| compound | case | functional | remark | ²H quadrupole coupling constant C_Q [MHz] | η (EFG) |
|---|---|---|---|---|---|
| a-InGaZnO₄ (low density, 5.24 g/cc) | H atom (neighbours Zn at 1.63 Å (which has 3 O), Zn at 2.13 Å (4 O), In at 2.21 Å (4 O); nearest O at 2.75 and 3.02 Å) at an O vacancy holding two H (charge +2; as one H on metal and a hydroxyl; the missing O was bonded to 2 In and 2 Zn; nearest metals Zn at 1.9 Å, Zn at 2.0 Å, In at 2.3 Å, In at 2.7 Å and Ga at 3.5 Å) | LAK on r2SCAN geometries | such values missed their lab check, which had only other elements; a learned potential made the glass | 0.057 | 0.35 |